Formula  Space group  System  Theory  Remark  Result
Ba2Ca2BiAsO  I4mm  electrons  r²SCAN with spin–orbit coupling  The undoped crystal's own electrons and holes change the coefficient by 10 μV/K or more up to 10¹⁹ per cm³ at 600 K and up to 10¹⁹ at 900 K, and the second set's often at heavier doping and lower temperature too. Those values hang on the gap, and on giving electrons and holes the same relaxation time. r2SCAN usually makes a gap too narrow. HSE06 gives these bands a gap of 0.39 eV  thermopower S with 1e+18 carriers/cm³ at 900 K -27 μV/K; thermopower S with 1e+19 carriers/cm³ at 900 K -148 μV/K; thermopower S with 1e+20 carriers/cm³ at 900 K -130 μV/K
CaGa4O7  C2/c  holes  r²SCAN with spin–orbit coupling  -  thermopower S with 1e+18 carriers/cm³ at 900 K 740 μV/K; thermopower S with 1e+19 carriers/cm³ at 900 K 542 μV/K; thermopower S with 1e+20 carriers/cm³ at 900 K 342 μV/K; thermopower S with 1e+21 carriers/cm³ at 900 K 136 μV/K